Relaxed structures from a DFT study of a free-standing 1.54 nm diameter [001] nanowire of HfSi2 (Cmcm); 42 atoms per repeat

They can include metastable forms, forms that only their symmetry keeps from distorting, and reference structures, such as a clean host or a free molecule. Many lattices were held, and may come from another functional.

A wire (14 Hf and 28 Si atoms), relaxed in PBEsol:
42
Lattice="3.6376 0 0 0 25.8 0 0 -12.9 22.3435" pbc="T F F"
Si 0.909 4.692 4.997
Si 0.909 8.208 4.997
Si 2.728 6.45 5.124
Si 2.728 3.241 5.425
Si 2.728 9.659 5.425
Hf 0.909 6.45 7.295
Hf 0.909 2.7 7.375
Hf 0.909 10.2 7.375
Si 2.728 4.582 7.837
Si 2.728 8.318 7.837
Si 2.728 0.679 8.055
Si 2.728 12.222 8.055
Si 0.909 4.611 9.463
Si 0.909 8.289 9.463
Si 0.909 0.927 9.561
Si 0.909 11.973 9.561
Hf 2.728 2.814 10.231
Hf 2.728 6.45 10.228
Hf 2.728 10.086 10.231
Hf 2.728 -0.718 10.447
Hf 2.728 13.618 10.446
Si 0.909 2.857 12.334
Si 0.909 6.45 12.316
Si 0.909 10.043 12.334
Si 0.909 -0.737 12.447
Si 2.728 1.012 12.37
Si 2.728 4.648 12.35
Si 2.728 8.252 12.35
Si 2.728 11.888 12.37
Si 0.909 13.637 12.447
Hf 0.909 1.122 14.37
Hf 0.909 4.652 14.442
Hf 0.909 8.248 14.442
Hf 0.909 11.778 14.37
Si 2.728 2.814 15.248
Si 2.728 10.086 15.248
Si 2.728 6.45 15.265
Si 0.909 2.634 16.76
Si 0.909 10.266 16.76
Si 0.909 6.45 17.018
Hf 2.728 4.592 17.271
Hf 2.728 8.308 17.271

A wire (14 Hf and 28 Si atoms), relaxed in r2SCAN:
42
Lattice="3.6376 0 0 0 25.8 0 0 -12.9 22.3435" pbc="T F F"
Si 0.909 4.685 4.862
Si 0.909 8.215 4.862
Si 2.728 6.45 4.996
Si 2.728 3.273 5.345
Si 2.728 9.627 5.345
Hf 0.909 6.45 7.183
Hf 0.909 2.678 7.287
Hf 0.909 10.222 7.287
Si 2.728 4.571 7.795
Si 2.728 8.329 7.795
Si 2.728 0.646 7.994
Si 2.728 12.254 7.994
Si 0.909 4.604 9.382
Si 0.909 8.296 9.382
Si 0.909 0.91 9.468
Si 0.909 11.99 9.468
Hf 2.728 2.805 10.192
Hf 2.728 6.45 10.191
Hf 2.728 10.095 10.193
Hf 2.728 -0.701 10.434
Hf 2.728 13.6 10.434
Si 0.909 2.888 12.314
Si 2.728 4.658 12.344
Si 0.909 6.45 12.303
Si 2.728 8.242 12.344
Si 0.909 10.012 12.314
Si 2.728 1.018 12.357
Si 2.728 11.882 12.357
Si 0.909 -0.726 12.452
Si 0.909 13.626 12.452
Hf 0.909 1.16 14.361
Hf 0.909 4.665 14.448
Hf 0.909 8.234 14.448
Hf 0.909 11.74 14.361
Si 2.728 2.8 15.352
Si 2.728 10.101 15.352
Si 2.728 6.45 15.485
Si 0.909 2.658 16.83
Si 0.909 10.242 16.83
Hf 2.728 4.639 17.386
Hf 2.728 8.261 17.385
Si 0.909 6.45 17.848
